Calculations on the etch step (*C)3SiH + H(g) → (*C)2SiH2 + *C• (H• breaking the Si-C back bond, from the Si side) on 4H-SiC(0001) with a monolayer of H (one on each outermost Si atom) (0.98 nm² surface cell) with r²SCAN+rVV10 (remark: not checked against measurements; on the hexagonally stacked one of this polytype's two terraces) yield an adsorption energy before reaction (negative if bound) of -0.06 eV and a reaction energy (from the separated reactants to the product) of 0.42 eV.

With DFT (r2SCAN), we obtain for a near-interface Si DB (three Si back bonds) with extra F in SiO₂/Si(001) (located in Si, interface 2 at a distance of 0.8 Å) (remark: one site in one model; the site was built around H, so may be tight; a lower structure may be missing; not checked against measurements) a binding energy (positive if bound) relative to a free F atom (charge 0 before and after) of 5.68 eV, a binding energy (positive if bound) relative to a free F atom (Fermi level at the VBM of Si) of 5.68 eV, a binding energy (positive if bound) relative to a free F atom (Fermi level at mid-gap of Si) of 5.68 eV and a binding energy (positive if bound) relative to a free F atom (Fermi level at the CBM of Si) of 5.49 eV.